1. amorphous HfO2 with 6.7 F per nm², surface F atom (bonded to 2 Hf, and to Ti of the adsorbate; 1.7 Å below the adsorbate-free surface's top heavy atom) beside intact adsorbed TiCl4, coverage 0.84 per nm²: HSE06 ΔSCF on r2SCAN+rVV10 geometries (remark: its lab check passed, but had no case like this; one small patch, and a learned potential made the glass; the surface is metastable, as it has a lower form; a bond of the surface opens) E_B(F 1s) (adsorbate-free surface E_vac = 0, calibrated to one experimental line) 690.90 eV